DFT results

Si0.5Ge0.5(100)-(2×1), with one Cl on each dimer atom, etch step (*Si)GeCl3 + *Si-Cl → *Si-*Si + GeCl4(g), where the two that stay were already bonded before the step (GeCl4 leaving, with a neighbour's Cl; once the site has reacted with 2 HCl), at the Ge that starts bonded to Cl at 2.15, Cl at 2.16, Cl at 2.16 and Si at 2.45 Å, whose 2.45 Å bond breaks, 1.22 nm² cell; rev-vdW-DF2//r2SCAN+rVV10 (remark: r2SCAN+rVV10 missed its lab check on barriers; a higher saddle may lie on the way; includes the strain of a crowded layer; one random arrangement of the alloy; the saddle covers only part of the step); kinetic barrier: 1.22 eV; ΔE$_{overall}$ (maximum of later-state minus earlier-state energy, incl. desorption): 1.46 eV
layered hexagonal (held flat) GaN with Zn on 8.33% of the cation sites and Zr on 8.33% of the cation sites, clamped to the wurtzite phase's (0001) plane at 0% biaxial strain, one quasi-random Ga40Zn4Zr4N48 cell; r2SCAN+rVV10; effective coordination number around Ga: 3.1; average first-shell bond length of Ga: 1.859 Å; effective coordination number around Zn: 3.0; average first-shell bond length of Zn: 1.915 Å; effective coordination number around Zr: 3.9; average first-shell bond length of Zr: 2.031 Å
added oxygen atom in amorphous Ta$_{50}$Si$_{20}$N$_{30}$, mean of the supercells, without zero-point correction; PBEsol on rescaled r2SCAN geometries (remark: not checked against measurements; a most stable site has a host atom moved to another place, and a lower one may have been missed; the glass itself settled at a site, which makes this unsure; a site's energy may be too low, if the glass itself settled; for H in metallic glasses such barriers are mostly above the measured ones; a learned potential made the glass); diffusion barrier: 2.63 eV
Si2N2O (Cmc21), vanadium (V, which isn't a vacancy) on Si's site, charge +1, atom: O with 1 Si at 1.65 Å and 1 V at 1.73 Å, 1.7 Å from the defect; HSE06 ΔSCF on r2SCAN geometries (remark: such values missed their lab check); O 1s core-level shift relative to the perfect crystal: 0.39 eV
the reaction Nb(CH3)3Cl2* → Nb(CH3)2Cl2* + CH3* on Si-terminated NbSi2(10-12) precovered with 7.8 Cl per nm², 1.53 nm² cell; harmonic transition-state theory on r2SCAN+rVV10//rev-vdW-DF2 (remark: the same calculation in rev-vdW-DF2 missed its lab check on clean surfaces' barriers; the surface itself rearranges; an adsorbed state may be short-lived; the layer has a lower arrangement that the search missed; DFT didn't follow the whole path; may be too fast, as any rise to the separated fragments isn't counted); log10(k$_{1}$/s⁻¹), forward step, T = 200 °C: 5.6; log10(k$_{1}$/s⁻¹), forward step, T = 300 °C: 6.7; log10(k$_{1}$/s⁻¹), forward step, T = 400 °C: 7.5
β-phase Si$_{3}$N$_{4}$ (0001) surface with areal densities of 6.0 NH$_{2}$/nm² and 6.0 NH/nm², band of the Si-N stretch of NH2 bonded to Si (mixed with the motion of the slab's own bonds; 5 modes per cell) at the reacting site before the step Mo(CO)6 → Mo(CO)5* + CO, lateral cell size 1.5 nm²; rev-vdW-DF2 (remark: not checked against measurements); surface-normal component of the infrared intensity per cell: 96 km/mol
reaction Ir(Me-amd)(CO)2* → Ir(CO)2* + Me-amd* on Ir(111) precovered with 7.4 O per nm², 1.61 nm² cell, Me-amd: N,N'-dimethylacetamidinate; RPBE//rev-vdW-DF2 (remark: DFT didn't follow the whole path; it binds differently on the clean surface); transition-state energy relative to that on the clean surface, both referenced to the gas phase: 1.95 eV
bare Ni(111), ordered monolayer of the thiol C11H24S (R-SH → RS* + ½ H2, R = undecyl), 3.85 molecules per nm², 1 per cell; rev-vdW-DF2 (remark: this kind of calculation missed its lab check; such tilts were far too large); tail-group tilt (from surface normal): 46 deg